According to rev-vdW-DF2, HCOOH(ads) → HCO(ads) + OH(ads) on Cl-covered Mo(110), initial Cl coverage 8.9 atoms nm⁻² (slab area 1.12 × 10⁻¹⁴ cm² per cell) (remark: not checked against measurements; the layer rearranges into a higher form than its reference, and a lower one may exist) has a reaction energy E_rxn, non-interacting separate adsorbates of -0.71 eV.

At the rev-vdW-DF2 level, the reaction Al(N(CH3)2)3* + RuCl2(CO)3* → Al(N(CH3)2)3Cl* + RuCl(CO)3* on Al-terminated RuAl(100) (remark: this method puts whole depositions too far uphill) shows a reaction energy E_rxn, non-interacting separate adsorbates of -0.90 eV.

According to optB88-vdW//r2SCAN+rVV10, the reaction [C6H5N]H* + Mo(NtBu)2(NMe2)2 → [C6H5N]Mo(NtBu)2(NMe2)* + HNMe2 (Mo(NtBu)2(NMe2)2 = bis(tert-butylimido)bis(dimethylamido)molybdenum) at a full inhibitor layer of aniline (bound by aniline → C6H6N* + ½ H2; 4.5 per nm²), less one molecule per cell, on clean (100) surface of TiN (1.78 nm² of surface per supercell) (remark: not checked against measurements) has an overall reaction energy, separated reactants to separated products of 1.36 eV.

According to RPBE//rev-vdW-DF2, cleavage of bromine from surface-bound SiBr3CH3, with SiBr2CH3 and Br both staying adsorbed, on C54-TiSi2(111) terminated by silicon (remark: not checked against measurements) has a reaction energy E_rxn, non-interacting separate adsorbates of -0.29 eV.

According to rev-vdW-DF2, the IrCl3* + Al* → IrCl2* + AlCl* step on the (111) surface of Ir (remark: this method puts whole depositions too far uphill; a bond is so stretched that an adsorbate may be little more than its pieces) has a reaction energy E_rxn, non-interacting separate adsorbates of -1.28 eV.

According to r2SCAN+rVV10//rev-vdW-DF2, the ring-opening step cyclo[C(O)CCHCHCCHCHCH2]* -> CCHCHCCHCHCH2CO* on the Rh(211) surface (remark: not checked against measurements; the slab's lower magnetic state isn't used) has a reaction energy E_rxn, non-interacting separate adsorbates of -1.14 eV.

At the r2SCAN+rVV10//rev-vdW-DF2 level, the reaction AlH2(iPr-amd)* → AlH2* + iPr-amd* on Cu(111) (iPr-amd: N,N'-diisopropylacetamidinate) (remark: this method puts whole depositions too far uphill) shows a reaction energy E_rxn, non-interacting separate adsorbates of 1.24 eV.

At the ωB97M-V//r2SCAN+rVV10 level, the reaction O-Hf(MeCp)2(OMe)* + H → O-Hf(MeCp)2* + MeOH (ligand's removal by a hydrogen atom; following O-H* + Hf(MeCp)2Me(OMe) → O-Hf(MeCp)2(OMe)* + CH4; the grafted Hf is bonded to one O of the surface) on OH-terminated α-cristobalite SiO2(101), 4.9 single SiOH/nm² (slab model with a 1.63 nm² lateral cell) (remark: not checked against measurements) shows a reaction energy ΔE, separated reactants → separated products of 0.02 eV.

At the r2SCAN+rVV10//rev-vdW-DF2 level, the reaction CO* → C* + O* on Si-terminated hexagonal MoSi2(10-11) (remark: not checked against measurements) shows a reaction energy E_rxn, non-interacting separate adsorbates of -1.03 eV.

According to RPBE//rev-vdW-DF2, the reaction CHCHCHCHCHC* → CHCHCCHCHC* + H* on Ni(111) (remark: not checked against measurements) has a reaction energy E_rxn, non-interacting separate adsorbates of 0.13 eV.

According to RPBE//r2SCAN+rVV10, the reaction Cl* + H* → HCl(g) (recombinative desorption) at neighbouring atoms of two dimers in one row (Si-Cl and Si-H) on otherwise H-covered 2×1 Si(001) under an in-plane strain of +3.0% (slab model with a 2.51 nm² lateral cell) (remark: not checked against measurements) has an overall reaction energy, products separated of 2.72 eV, a ΔE_rxn (adsorbed products, before desorption) of 2.82 eV and a ΔE_des of the gaseous product of -0.11 eV.

At the r2SCAN+rVV10 level, the reaction [C4H10N]* + HfCp(NMe2)3 → NMe2* + [C4H10N]Hf(C5H5)(NMe2)2 (HfCp(NMe2)3 = (cyclopentadienyl)tris(dimethylamido)hafnium) at a full inhibitor layer of butylamine (bound by BuNH2 + OH* → C4H10N* + H2O; 4.2 per nm²), less one molecule per cell, on amorphous HfO2 with 6.7 OH per nm² (1.19 nm² cell) (remark: not checked against measurements; in the adsorbed product the ligand only bridges to the surface; one patch of a glass that a learned potential made) shows an adsorbed-product state energy with respect to the isolated reactants of 0.10 eV.